Calculated properties

compound; symmetry; system; method; remark; result
strontium niobium oxide (Sr₃Nb₂O₈); R3̄m, rhombohedral; -; r²SCAN; doubtful; hole mass (harmonic mean over directions) 2.307 m_e
Mo4 Se7 Te1; Cm, monoclinic; -; rev-vdW-DF2; -; hole mass (harmonic mean over directions) 1.112 m_e
Ge2 N4 Si1; Cc, monoclinic; -1% (001) biaxial strain; PBE+D3; doubtful; hole mass (harmonic mean over directions) 1.395 m_e
T1-phase NaNbO3; Cmcm; -; MS2; doubtful; hole mass (harmonic mean over directions) 1.802 m_e
tantalum niobium oxide (TaNbO₅); P2/m, monoclinic; -1.2% (001) biaxial strain; r²SCAN; doubtful; hole mass (harmonic mean over directions) 4.052 m_e
As1 K2 O6 Ta1; Fm3̄m, cubic; -; DFT-LDA; doubtful; hole mass (harmonic mean over directions) 1.329 m_e
Y2In2AlN5; Imm2; at 6 GPa; GGA-PBE; doubtful; hole mass (harmonic mean over directions) 0.568 m_e
magnesium zinc sulfide (Mg₃ZnS₄); P3m1, trigonal; -; GGA-PBEsol; -; hole mass (harmonic mean over directions) 0.594 m_e
Ge5 N8 Si1; I4̄, tetragonal; +0.5% (001) biaxial strain; GGA-PBEsol; doubtful; hole mass (harmonic mean over directions) 1.425 m_e
GaAlSb2; P3m1; -; r²SCAN; -; hole mass (harmonic mean over directions) 0.142 m_e
lanthanum scandium aluminum oxide (La₂ScAlO₆); I4/m, tetragonal; uniaxially strained by -1% along [100]; GGA-PBEsol; -; "hole mass (harmonic mean over directions) 0.949 m_e; energy relative to the unstrained cell 0.991 meV/atom; uniaxial stress, positive in tension -2.488 GPa"
LiCuCl2; R-3m; -; PBE+D3(BJ); -; hole mass (harmonic mean over directions) 1.869 m_e
Ag1 Ga1 Se1 Te1; Cc, monoclinic; -2.4% (001) biaxial strain; GLLB-SC; -; hole mass (harmonic mean over directions) 0.167 m_e
CsRbH2; P4/mmm; -; PBE+SOC; -; hole mass (harmonic mean over directions) 0.747 m_e
Br7 I1 Pb4; Cm, monoclinic; -; r²SCAN; -; hole mass (harmonic mean over directions) 1.042 m_e
pyrochlore Bi₂Sn₂O₇; Fd3̄m, cubic; uniaxially strained by +2% along [001]; GGA-PBE; -; "hole mass (harmonic mean over directions) 3.436 m_e; energy relative to the unstrained cell 3.265 meV/atom; uniaxial stress, positive in tension 3.865 GPa"